First-principles data

| Compound | Symmetry | Theory | Result |
|---|---|---|---|
| Os$_{2}$Ge$_{3}$ | #60 | r2SCAN | mean Bader charge (Os) -0.54 e; mean Bader charge (Ge) 0.36 e |
| KU$_{2}$Se$_{6}$ | #71 | r2SCAN+rVV10 | mean Bader charge (K) 0.82 e; mean Bader charge (U) 1.97 e; mean Bader charge (Se) -0.80 e |
| Ag$_{14}$ZnSn | #38 | r2SCAN | mean Bader charge (Ag) -0.04 e; mean Bader charge (Zn) 0.25 e; mean Bader charge (Sn) 0.26 e |
| Sr2LaCu4O8 | Cmmm | r2SCAN | mean Bader charge (Sr) 1.63 e; mean Bader charge (La) 2.09 e; mean Bader charge (Cu) 1.11 e; mean Bader charge (O) -1.22 e |
| Ti4WPd3 | P4/mmm | r2SCAN | mean Bader charge (Ti) 1.32 e; mean Bader charge (W) -1.26 e; mean Bader charge (Pd) -1.34 e |
| Ba$_{6}$IrCu$_{2}$ | #58 | r2SCAN | mean Bader charge (Ba) 0.83 e; mean Bader charge (Ir) -2.09 e; mean Bader charge (Cu) -1.43 e |
| Zn$_{4}$SeS$_{3}$ | #215 | r2SCAN | mean Bader charge (Zn) 0.93 e; mean Bader charge (Se) -0.84 e; mean Bader charge (S) -0.96 e |
| LaPd3Zn2 | P6/mmm | r2SCAN | mean Bader charge (La) 1.61 e; mean Bader charge (Pd) -0.66 e; mean Bader charge (Zn) 0.18 e |
| Ca$_{2}$SiF$_{8}$ | #12 | r2SCAN | mean Bader charge (Ca) 1.71 e; mean Bader charge (Si) 3.42 e; mean Bader charge (F) -0.86 e |
| Cs$_{2}$CoMnS$_{4}$ | #70 | r2SCAN+rVV10 | mean Bader charge (Cs) 0.82 e; mean Bader charge (Co) 0.87 e; mean Bader charge (Mn) 1.15 e; mean Bader charge (S) -0.92 e |
| HfNi2Zn | Fm-3m | r2SCAN | mean Bader charge (Hf) 1.58 e; mean Bader charge (Ni) -0.78 e; mean Bader charge (Zn) -0.02 e |
| GdIn | #123 | r2SCAN | mean Bader charge (Gd) 1.14 e; mean Bader charge (In) -1.14 e |